Computed values

The (110) surface of ZrTiC2 (P4/mmm) (4.5 Å film) was studied in MACE-MPA-0 (machine-learned potential), where its surface formation energy equals 1.99 J/m².

an orthorhombic Sb2O3(001) slab (Pccn, orthorhombic) (8.1 Å film) was studied in DFT-PBEsol, where its surface formation energy equals 0.76 J/m².

The (11-20) surface of InAlAsSb (R3m) (6.4 Å film) was studied in DFT (LDA) (remark: doubtful: it includes the strain energy of another functional's geometry), where its surface formation energy equals 0.60 J/m².

Within DFT (LDA), a ThOSe(100) slab (P4/nmm, tetragonal) (6.0 Å film) (remark: doubtful: it includes the strain energy of another functional's geometry) is found to have a surface formation energy of 1.40 J/m².

Within DFT-PBE, a Ti2O3(0001) slab (R-3c, rhombohedral) (11.5 Å film) (remark: doubtful: it includes the strain energy of another functional's geometry) is found to have a surface formation energy of 1.62 J/m².

Within revPBE, a VMnP(100) slab (P4/nmm, tetragonal) (3.5 Å film) (remark: doubtful: it includes the strain energy of another functional's geometry) is found to have a surface formation energy of 2.05 J/m².

a CoCdAs(100) slab (P4/nmm, tetragonal) (6.0 Å film) was studied in DFT-PBE (remark: doubtful: it includes the strain energy of another functional's geometry), where its surface formation energy equals 0.63 J/m².

a L10 FePt(110) slab (P4/mmm, tetragonal) (5.7 Å film) was studied in MACE-MPA-0 (machine-learned potential), where its surface formation energy equals 2.06 J/m².